crystal & symmetry & theory & result \\
\hline
ullmannite-type NiSbSe & - & PBEsol+SOC & TCR at 300 K 0.36 % per K; 77 K resistivity 4.7 μΩ-cm; ρ_wire (8 nm, 300 K, best of three axes) 66 μΩ-cm; current-weighted carrier mean free path ℓ (300 K) 8.9 nm; Drude scattering time τ at 300 K 17 fs; electronic contribution to the thermal conductivity at 300 K (Wiedemann–Franz law) 25 W/(m K) \\
MgBeTe₂ & I4̄2d & r2SCAN and r2SCAN+rVV10 & max. EO coefficient rij 0.66 pm/V; max. electro-optic FOM (n³r) 9.59 pm/V; highest n³r normalized by the relative permittivity in the field direction 1.19 pm/V \\